PBEsol gives Na2K2HCl3 (I4/mmm) (remark: doubtful: the cell and its end members may not have kept one structure) an E_mix (ref. NaKCl2 and NaKH2, both P4/mmm) of 19.91 meV/atom.
MACE-MPA-0 (machine-learned potential) gives NaKHCl (I-4m2) (remark: doubtful: the cell and its end members may not have kept one structure) an E_mix (ref. NaKCl2 and NaKH2, both P4/mmm) of 25.83 meV/atom.